Computed values

At the r2SCAN with half a core hole level, an O atom (of a hydroxyl; neighbours Ga at 1.92 Å (which has 4 O), Zn at 2.16 Å (5 O); H at 0.975 Å; 0.97 Å from the defect) at interstitial H (charge +1; as a hydroxyl; nearest metals Ga at 2.3 Å, Zn at 2.4 Å, Zn at 2.6 Å, In at 2.8 Å and In at 2.8 Å) in amorphous InGaZnO4 (remark: such values missed their lab check; a learned potential made the glass; includes a lasting rearrangement of the glass) shows an E_onset(with defect) − E_onset(without defect) for the same atom's O K-edge absorption of 1.87 eV and an O K-edge absorption centroid shift relative to the same atom without the defect of 1.63 eV.